Calculated properties

cubic rubidium bismuth oxide RbBiO3 [Fd-3m], ion: O, by: vacancy, directions: 3 by r2SCAN (on a learned potential's structures, which DFT didn't relax again where its forces were small, with any size correction from that potential's own relaxations) => 3D O vacancy migration barrier 0.75 eV
Y2PtTe2 [Pn-3m] by r2SCAN+rVV10 => calculated density 7.53 g/cc, cohesive energy 5.20 eV/atom, DOS at the Fermi level 0.436 per eV per atom
trigonal Ti2CSb2 [P-3m1] by r2SCAN => calculated density 6.12 g/cc, E_compound − E_competing phases 21 meV/atom, cohesive energy 5.02 eV/atom, DOS at the Fermi level 0.40 per eV per atom
orthorhombic vanadium oxide V9O23 [Pmmn] by r2SCAN+U (remark: the magnetic order is undecided) => maximum magnetic moment on an individual atom 0.48 μ_B, volume magnetization μ_0M 0.02 T, energy change from FM to the most stable non-FM ordering 0.0 meV per magnetic atom
tetragonal Hf-Pt-Ag compound HfPt3Ag2 [P4mm] by r2SCAN => E_form -0.66 eV/atom
orthorhombic Ba4Sb2O [Pcca] by SCAN => net spin moment 0.00 Bohr magnetons per atom
ScHfTaO6 [Pbcn] by HSE06 => clamped-ion dielectric permittivity ε(∞) 4.26, min. optical phonon freq. (Γ point) 50 1/cm, ω_max(Γ) with LO–TO splitting 833 1/cm
orthorhombic zirconium gallium nitride Zr3GaN [Cmcm], He interstitial defect by r2SCAN (remark: in a cell of 20 atoms) => binding energy of an extra helium atom to the host lattice -2.57 eV, volume change on inserting one He atom 4.2 Å^3
rhombohedral Li2Ca2MgSn2Te6 [R3m] by r2SCAN+rVV10 => calculated density 4.96 g/cc, E_compound − E_competing phases 28 meV/atom, cohesive energy 3.50 eV/atom
orthorhombic ZnAlON [Pmc2_1] by r2SCAN => modulus of rigidity (G) 79 GPa, Young's modulus (Y) 206 GPa
monoclinic titanium vanadium carbide TiV2C3 [C2/m], H interstitial defect by r2SCAN => binding energy of an extra hydrogen atom to the host lattice -1.45 eV, volume change on inserting one H atom 3.8 Å^3, difference in total cell magnetic moment (with minus without one interstitial H atom) 0.00 μ_B
rhombohedral Sr-Cu-Al compound SrCu9Al4 [R-3m] by r2SCAN => cell volume per atom 14.7 Å³ per atom
cubic Hf-Rh-Pt compound Hf4Rh3Pt9 [Pm-3m] by r2SCAN => modulus of rigidity (G) 112 GPa, Young's modulus (Y) 292 GPa
hexagonal Mg-In compound MgIn9 [P-6m2] by r2SCAN+rVV10 => cell volume per atom 25.3 Å³ per atom
rhombohedral Ga2SiS2 [R3m] by the study of doping limits (r2SCAN+rVV10, against HSE06's band edges) => n-type pinning energy below the CBM -0.15 eV, E_pin(p-type) − E_VBM -0.60 eV
rhombohedral scandium rhodium oxide ScRhO3 [R-3] by r2SCAN => cell volume per atom 11.1 Å³ per atom